Computed values

amorphous Ga-Zn-O with Ga:Zn = 2:1, H atom (neighbours Zn at 1.63 Å (which has 3 O), Ga at 1.79 Å (4 O); nearest O at 2.42 and 2.50 Å) at interstitial H (charge -1; as H on metal; nearest metals Zn at 1.6 Å, Ga at 1.8 Å, Ga at 2.9 Å, Zn at 3.1 Å and Zn at 3.2 Å) / HSE06 on r2SCAN geometries (remark: such values missed their lab check, which had only other elements; a learned potential made the glass; usually not the lowest form at this charge) / C_Q(²H) 0.052 MHz / quadrupole asymmetry parameter η 0.66
clean Ru(0001), band of the rock of CH3 bonded to C (mixed with the wag of CH2 bonded to C and Zn; the 2nd highest in wavenumber of 4 such; one mode per cell) at the reacting site after the step ZnEt2 → ZnEt* + Et*, cell covering 1.0 square nanometres / PBEsol (remark: not checked against measurements; the product may have lower forms) / integrated IR absorption intensity per cell, polarised along the surface normal 45 km/mol
one Sn adatom on adsorbate-free wurtzite ZnO(10-10), prior to any reaction with the substrate / r2SCAN+rVV10 (remark: this method missed its lab check; rests on an intact structure that is metastable against reacting with the surface) / adsorption energy relative to the isolated gas-phase atom (positive = exothermic) 2.41 eV
Si-doped GaP (F-43m, 6.25% of Ga sites substituted, 1.5×10²¹ cm⁻³), periodic dopants in charge state q = 0, undoped lattice parameters from r2SCAN, w/o SOC / TASK on r2SCAN geometries (remark: not checked against measurements) / number of free electrons per dopant atom 1
In at the coincidence interface of Ru(0001) with O-terminated α-quartz SiO2(0001), one solute atom per 0.82 nm², matched at 13:4 surface cells, rotated by 13.9°, SiO2 strained by -0.9% and -0.9% / r²SCAN (remark: not checked against measurements; an idealized interface, with no sites tried inside the SiO2; the fracture surfaces are metastable; the bare oxygen-rich face may have a lower form) / solute segregation energy to the free Ru fracture surface relative to a substitutional site in bulk Ru (negative if bound) -2.47 eV
free-standing (-111) slab of monoclinic (P21/c) Hf0.5Zr0.5O2 with 6 cation layers, Hf and Zr in alternate planes, bare, 2 In on Hf sites and 1 O vacancy per 44 Å² cell, dopants in the outermost cation layer / one-shot HSE06 on r2SCAN+rVV10 orbitals and geometries (remark: not checked against measurements) / solution energy per indium atom from bixbyite In2O3, releasing monoclinic HfO2 0.125 eV per In
amorphous In-Ga-Zn oxide (In:Ga:Zn = 2:1:3), Zn atom (bonded to 5 O; 3.46 Å from the defect) at an O vacancy (charge 0; the missing O was bonded to 2 In and 1 Zn; nearest metals Zn at 1.3 Å, In at 2.1 Å, In at 2.2 Å, Ga at 2.9 Å and Ga at 3.0 Å) / r²SCAN (remark: not checked against measurements; a learned potential made the glass; with the core hole its sign may differ) / Zn 1s XPS binding energy shift (initial-state approximation) referenced to the mean of all Zn sites in the defect-free film -0.24 eV / Zn 1s binding energy shift in the initial-state approximation, relative to the same atom without the defect 0.05 eV
InGaZnO4 [P2/m], W on In's site next to a vacancy of Zn, with its cations ordered, on the In site with 6 O neighbours at a mean 2.19 Å, net spin 1 μB at charge +2 and 0 μB at charge +1 / HISS (remark: such values missed their lab check) / full width at half maximum of the emission band at 0 K for electron capture at charge +2 0.48 eV
MgCl2(10-14), ligand transfer Cl* + Sn(acac)2 → acac* + SnCl(acac), which hands acac to a top Mg atom (originally bonded to 5 Cl), 1.56 nm² cell / RPBE//r2SCAN+rVV10 (remark: r2SCAN+rVV10 missed its lab check on barriers; a lower path may exist; a more strongly bound state lies off this path) / largest cumulative energy rise from any state to a later one on the reaction and desorption pathway 0.80 eV
hydroxylated monoclinic HfO2(-111) slab carrying 2.3 bridging and 2.3 terminal OH groups per square nanometer, band of the Hf-O stretch of OH bonded to two Hf (one mode per cell) at the reacting site before the step O-MoF5* + H2O → O-MoF4(OH)* + HF (earlier: MoF6 binds at O-H and loses F as HF), cell covering 1.3 square nanometres / PBEsol (remark: not checked against measurements; other bonds also changed, which the equation doesn't show; less sure, as it couples to atoms that were held) / integrated IR absorption intensity per cell, polarised along the surface normal 0.6 km/mol
Si–O bond cleavage in Si(OSiH3)2(OH)-OH (a cluster model of SiO2) by H2F3⁻ in aqueous solution, 3 additional explicit water molecules, 1 M etchant, associative mechanism / PBE0-D3(BJ)/SMD//B3LYP-D4 (remark: this method missed its lab check) / ΔG‡ at 25 °C (maximum rise in G from the reactants or any prior minimum) 56.5 kJ mol⁻¹ / lg(k/s⁻¹) per bond from Eyring theory at 25 °C and c(etchant) = 1 mol/L 2.9
bare Ir(111), ordered monolayer of the alkyne C6H10 (R-C≡CH → RCC* + ½ H2, R = butyl), 3.93 molecules per nm², 1 per cell / rev-vdW-DF2 / number of gauche defects in the tails 0 per cell / average number of bonds formed with the substrate 5 per molecule / mean bond length between adsorbate C and surface Ir 2.15 angstrom
hydroxylated bixbyite In2O3(111), with 3.4 bridging OH per nm², reaction OH* + HCOOH → O2CH* + H2O (surface group's replacement), 1.78 nm² cell / r2SCAN+rVV10 (remark: the product isn't quite the equation's) / In-O internuclear distance across the new bond in the optimized product structure 2.22 angstrom
atomic Cl on Cl-precovered (7.5 nm⁻²) Al/Ni-terminated NiAl(110), 0.94 nm² of surface per periodic cell / r2SCAN+rVV10//rev-vdW-DF2 (remark: the same calculation in rev-vdW-DF2 missed its lab check on clean surfaces) / chemisorption or physisorption energy (negative if bound) -3.77 eV / adsorption energy penalty vs. the clean surface (positive = weaker binding) -0.31 eV
gaseous TaCl5(PH3), name: pentachloro(phosphine)tantalum / G0W0@ωB97X-D3(BJ)//ωB97X-D3(BJ) (remark: not checked against measurements) / binding energy of occupied level 1, counted from the highest, with levels of like energy grouped 10.8 eV / binding energy of occupied level 2, counted from the highest, with levels of like energy grouped 10.8 eV / binding energy of occupied level 3, counted from the highest, with levels of like energy grouped 11.5 eV / binding energy of occupied level 4, counted from the highest, with levels of like energy grouped 12.8 eV / binding energy of occupied level 5, counted from the highest, with levels of like energy grouped 13.2 eV / binding energy of occupied level 6, counted from the highest, with levels of like energy grouped 13.5 eV
Ge(111) capped by a monolayer of Br, one on each topmost Ge, etch step (*Ge)2GeBr2 + HF(g) → (*Ge)GeBr2F + *GeH (HF breaking the Ge-Ge back bond; once the site has reacted with 1 Br2), simulation cell with a 1.25 nm² cross-section parallel to the surface / r2SCAN+rVV10 (remark: not checked against measurements; an adsorbed atom starts beneath the surface; includes the strain of a crowded layer) / lowest reaction energy found among the sites, separated reactants to product -0.60 eV
monoclinic zirconia, Ge–Si defect pair (GeZr–SiZr), charge +1, spin 1/2, about C1 symmetry, nucleus: Si with 4 O at 1.64 to 1.68 Å, part of the defect, 2.84 Å from the atom with the most spin / HSE06 (remark: the isotropic part lacks core polarization) / ²⁹Si principal hyperfine coupling constant (smallest in magnitude) 17.4 MHz / ²⁹Si hyperfine parameter A_2 (principal values ordered by magnitude) 18.1 MHz / ²⁹Si A-tensor eigenvalue of greatest magnitude 19.8 MHz
O vacancy with 2 La in place of 2 Hf beside it near the interface of amorphous HfO2 on monolayer WSe2, 2.0 Å into the a-HfO2 from interface 1 / HISS (remark: one site in one model; shallow levels aren't counted) / lowest-energy charge state throughout the monolayer WSe2 gap 0.00 e
2H-molybdenum ditelluride [P63/mmc], Ni interstitial defect (Ni_{i}) / HSE06 (remark: a lower state may be missing; this method missed its lab check on levels) / full width at half maximum of the emission band at 300 K for electron capture at charge +1 0.20 eV
Hf on Si's site near the interface of monoclinic HfO2(001) on amorphous SiO2, distance to interface 2 = 1.6 Å, in a-SiO2, O coordination number 4 / HSE06 (remark: one site in one model; includes a wider rearrangement of the stack; this method missed its lab check) / CTL (0/-1) relative to the m-HfO2 VBM 5.67 eV / (0/-1) defect level below E_C of monoclinic HfO2 0.02 eV / 0/-1 CTL referenced to the VBM of amorphous SiO2 6.28 eV / E_C − E_t (0/-1, a-SiO2) 1.20 eV
SiO2 on the (0001) and (000-1) surfaces of 4H-SiC, O vacancy (charge +2; 2.7 Å into the amorphous SiO2 from the interface at the Si face (0001) of 4H-SiC; nearest its centre are Si at 1.3 Å, Si at 1.4 Å and O at 2.3 Å) in a stack / PBEsol on HSE06 geometries (remark: atoms' shifts narrowly missed their lab check; one small model of the interface) / initial-state Si 2p binding energy shift due to the defect, for a single atom 1.3 Å from the defect centre 0.29 eV / initial-state Si 2p binding energy shift due to the defect, for a single atom 1.4 Å from the defect centre 0.23 eV / defect-induced initial-state O 1s binding-energy shift for one atom 2.3 Å from the defect center (3rd highest value among 3 site types at that distance) 0.46 eV / defect-induced ΔE_B(O 1s) (initial state, one atom 2.3 Å from the defect center, 2nd highest of 3 distinct values there) 0.52 eV / defect-induced O 1s XPS binding energy shift in the initial-state approximation for the one atom of the highest-valued of 3 types located 2.3 Å from the center of the defect 0.65 eV / defect-induced O 1s BE shift without final-state effects (mean of 2 atoms 2.5 Å from the defect center) 0.36 eV
Zr at the coincidence interface of Mo(110) with Ru(0001), one solute atom per 1.05 nm², matched at 15:16 surface cells, rotated by 24.7°, Ru strained by 3% and 0.9% / r²SCAN (remark: not checked against measurements; an idealized interface, with no sites tried inside the Ru) / E_seg,min (from a bulk Mo substitutional site, negative if bound) -0.46 eV
sapphire (alumina), C–Si defect pair (CO–SiAl), charge +1, spin 1, about C1 symmetry, nucleus: Al with 5 O at 1.84 to 1.98 Å and 1 C at 2.00 Å, 2.0 Å from the atom with the most spin / PBEsol on HSE06 geometries / ²⁷Al nuclear quadrupole coupling constant (NQCC) -5.32 MHz / ∫(ρ↑ − ρ↓) dV over the atom's Voronoi cell 0.047 electrons
amorphous Ga-Zn-O with Ga:Zn = 5:1, Zn atom (neighbours O at 1.91, 1.95, 1.99 and 2.03 Å; nearest metal Ga at 2.83 Å; 2.49 Å from the defect) at an O vacancy (charge +2; the missing O was bonded to 2 Ga and 1 Zn; nearest metals Ga at 2.0 Å, Ga at 2.1 Å, Zn at 2.5 Å, Ga at 3.6 Å and Zn at 3.7 Å) / r2SCAN ΔSCF (remark: not checked against measurements; a learned potential made the glass; without the cell's charged background, about 0.2 eV higher per unit of positive charge) / Zn 2p core-level binding energy shift relative to the Zn average in the defect-free film 0.59 eV